DFT results

Q: What does HSEsol give for Cr2MoS2Se4 (space group P3m1)?
A: The theoretical minimum direct band gap is 1.137 eV and the median energy of optical transitions is 3.550 eV.